Q: What does CAM-B3LYP give for AgGa3As2Se2 (P-4m2, No. 115)?
A: The calculated direct gap E_g,dir is 3.256 eV.

Q: What does PBEsol give for Mo3WSe12 (P-1, No. 2)?
A: The bulk elastic modulus is 62 GPa.

Q: What does PBEsol give for ScNiGe (P-62m, No. 189)?
A: The lowest optical phonon frequency at Γ (imaginary shown as negative) is 94.62 cm-1, the phonon-limited in-plane resistivity ρ_ab at room temperature is 38.86 micro-ohm cm, the ρ_ph(300 K) along c is 18.11 micro-ohm cm, the electron-phonon coupling constant λ is 0.285 and the electron MFP at room temperature is 5.875 nm.

Task: estimate the PBEsol result for SrNi2Si (Pmmn).
Answer: mean atomic volume 18.0 Å3/atom

Task: estimate the PBEsol result for Nb2PdPt5 (C222, No. 21).
Answer: bulk elastic modulus 274 GPa

Q: What does HSEsol give for LiAgAl2Te4 (I-4)?
A: The Θ_D (elastic) is 200.0 K.

Task: estimate the HSE06 result for Ti3FeAl4 (P4/mmm, No. 123).
Answer: density of states within about 0.2 eV of the Fermi energy 0.456 states/eV per atom

Task: estimate the HSE06 result for TiRh2Al3 (P4/mmm) (+1.5% biaxial strain in the (001) plane).
Answer: calculated electronic band gap 0.00 eV

Task: estimate the r2SCAN result for antifluorite Mg2Si (+2.4% uniaxial strain along [001]).
Answer: ΔE vs. the undeformed cell 4.500 meV per atom and tension-positive uniaxial stress 2.815 GPa

Q: What does HSEsol+SOC give for In2Ga2SbAs3 (Cm, No. 8)?
A: The mean atomic volume is 26.3 Å3/atom.

Q: What does optB88-vdW give for Ti3Te2Se (R32, No. 155)?
A: The lowest optical phonon frequency at Γ (imaginary shown as negative) is 119.6 cm-1.

Q: What does LDA give for Mg2PdIn (P4/mmm, No. 123)?
A: The lowest optical phonon frequency at Γ (imaginary shown as negative) is 73.81 cm-1.